{"formula": "ordered ZnSe0.5Te0.5", "sg": "I-42d", "xc": "PBEsol", "hole eff. mass (directional harmonic avg.) [m_e]": 0.220}
{"formula": "Ca2KRbAs2", "sg": "P4mm", "xc": "r²SCAN", "hole eff. mass (directional harmonic avg.) [m_e]": 1.174}
{"formula": "AgCsI2", "sg": "P4/nmm", "xc": "r²SCAN+D3(BJ)+SOC", "hole eff. mass (directional harmonic avg.) [m_e]": 0.677}
{"formula": "Ge4Sn2SeTe5", "sg": "P3m1", "xc": "r²SCAN", "hole eff. mass (directional harmonic avg.) [m_e]": 0.497}
{"formula": "TaAg3Se2Te2", "sg": "Cmm2", "xc": "r²SCAN", "hole eff. mass (directional harmonic avg.) [m_e]": 0.518, "Hill shear modulus [GPa]": 10.31, "aggregate Young's modulus Y (VRH) [GPa]": 26.64, "Poisson's ratio (Hill)": 0.291, "speed of sound (longitudinal, polycrystalline) [km/s]": 2.413}
{"formula": "Mg2As2S4BrCl", "sg": "Cm", "xc": "PBEsol", "hole eff. mass (directional harmonic avg.) [m_e]": 2.347, "Hill shear modulus [GPa]": 23.38, "aggregate Young's modulus Y (VRH) [GPa]": 57.03, "Poisson's ratio (Hill)": 0.220, "speed of sound (longitudinal, polycrystalline) [km/s]": 4.330}
{"formula": "Au2SrO2", "sg": "I4_1/amd", "xc": "LDA+U", "hole eff. mass (directional harmonic avg.) [m_e]": 0.215}
{"formula": "CaSrC2O6", "sg": "R-3", "xc": "r²SCAN", "hole eff. mass (directional harmonic avg.) [m_e]": 2.744}
{"formula": "PdSrO3", "sg": "P6_3mc", "xc": "r²SCAN+D3(BJ)", "hole eff. mass (directional harmonic avg.) [m_e]": 2.384, "highest phonon frequency at q = 0 for the cell used in the calculation [1/cm]": 639.6}
{"formula": "BiCaBaSbO6", "sg": "R3", "xc": "r²SCAN+D3(BJ)-ATM", "remark": "doubtful", "hole eff. mass (directional harmonic avg.) [m_e]": 1.267}
{"formula": "AlGa3BAs5", "sg": "Imm2", "xc": "r²SCAN", "hole eff. mass (directional harmonic avg.) [m_e]": 0.168}
{"formula": "BeCuAgGeS4", "sg": "I-4", "xc": "r²SCAN+SOC", "hole eff. mass (directional harmonic avg.) [m_e]": 0.495}